## tantalum niobium molybdenum sulfide Ta2NbMoS8 (space group Pmm2, #25), Te replacing S (next to 2 Mo and 1 Ta), 1 in every 16 substituted
PET-OMAD-S (machine-learned potential) results
remark: doubtful: it includes the strain energy of another functional's geometry
substitution energy: 1.02 eV

## AgFRaS (space group P4/nmm, #129)
GGA-PBEsol results
remark: without LO-TO splitting
highest Γ-point phonon frequency: 278 1/cm

## In5Ga2Sn4 intermetallic (space group C2/m, #12), Ge replacing Sn (8-fold site), 1 in every 12 substituted
r²SCAN results
electronic density of states near the Fermi level (within about 0.4 eV): 0.442 states/eV per atom

## BiSbSe4 (space group P-1, #2)
rev-vdW-DF2 results
ΔEf: -0.23 eV/atom

## NiAs-type MgTe (space group P63/mmc), P substituting for Te, 1 in 24
TM results
remark: doubtful: it includes the strain energy of another functional's geometry
substitution energy: 1.62 eV

## strontium tin sulfide Sr2SnS3 (space group C2/c, #15), (001) face, 7.9 Å thin film
HSE results
average nearest-neighbour interatomic distance: 2.691 Å
geometric slab thickness excluding atomic radii: 6.548 Å
minimum distance between any two atoms: 2.568 Å

## Zr5AgIn4 intermetallic (space group P4/mmm, #123)
HSE results
electronic density of states near the Fermi level (within about 0.2 eV): 0.501 states/eV per atom

## NbRu2Ni (space group P4/mmm), Ti substituting for Nb, 1 in 8
PET-OMAD-S (machine-learned potential) results
substitution energy: -0.40 eV

## Mg3La3PdIn2 (space group P-62m), (10-10) surface, 19.8 Å film
HSE results
electronic density of states near the Fermi level (within about 0.2 eV): 0.815 states/eV per atom

## RuSn4 intermetallic (space group Ccce, #68), (010) face, 11.8 Å thin film
PET-OMAD-S (machine-learned potential) results
surface energy: 0.57 J m-2

## scandium cobalt silicide Sc2Co3Si (space group P6_3/mmc, #194), (10-10) face, 12.9 Å thin film
HSE results
electronic density of states near the Fermi level (within about 0.2 eV): 0.534 states/eV per atom

## As2In5N2P (space group Imm2, #44), neutral vacancy on the N sublattice, 30-site supercell
r²SCAN results
average nearest-neighbor outward relaxation at the defect site: -0.010 Å
maximum host-atom displacement: 0.562 Å